Formula & Space group & Case & Theory & Remark & Result & observed \\
\hline
Au1 Co2 Hf1 & P4/mmm, No. 123 & - & r2SCAN meta-GGA & - & D_calc 14.47 g/cc; ⟨d_NN⟩ 2.678 Å; a 3.964 Å; cell length c 3.603 Å; average Au-site bond length (12 nearest neighbors) 2.720 Å & - \\
Al4 As1 N2 P1 & Cm, No. 8 & - & DFT (PBEsol) & - & atomic volume 15 Å³/atom & - \\
Al2 As6 Ga2 In3 Sb1 & Cm, No. 8 & - & PBEsol+D3 & doubtful: it includes the strain energy of another functional's geometry & enthalpy of mixing ΔH_mix from the Cm end members In3Ga4SbAs6 and In3Al4SbAs6 -1.340 meV/atom & - \\
Al3 O6 Y1 & R3, No. 146 & +1.5% uniaxial strain along [0001] & r2SCAN meta-GGA & - & atomic volume 10 Å³/atom & - \\
geikielite (magnesium titanate) & R-3, No. 148 & -1.5% uniaxial strain along [0001] & HSE06 hybrid DFT & - & calculated smallest direct gap 5.281 eV & unstrained MgTiO3 (R-3): band gap 3.7 eV (298 K) \\
In1 O1 Y3 & Pm-3m, No. 221 & on the lattice of Y3AlO & HSE06 hybrid DFT & - & calculated energy gap 0.0 eV & - \\
Ba2SeTe & R-3m & - & DFT (PBEsol) & - & atomic volume 38 Å³/atom & - \\
La2ZrInO & P4/mmm & - & r2SCAN meta-GGA & - & (ρλ)_c 11.90 10⁻¹⁶ Ω m² & - \\